According to r2SCAN, Li$_{10}$Ge$_{5}$IrO$_{18}$ (space group No. 1) has a cohesive energy of 4.68 eV/atom. At the r2SCAN level, BeB$_{2}$O$_{4}$ (space group No. 9) (treated as non-magnetic) shows a cohesive energy of 6.61 eV/atom. According to r2SCAN+rVV10, WCl4 (space group P2/c) has a cohesive energy of 3.77 eV/atom. Experiment gives WCl4 (C2/m) a cohesive energy of 3.76 eV per atom (heats of formation). At the r2SCAN level, FeMgBa$_{2}$O$_{6}$ (space group No. 225) shows a cohesive energy of 5.03 eV/atom.